DFT results

r2SCAN predicts that AgNaF₃ [Cc] has an average volume per atom of 14.4 Å3/atom.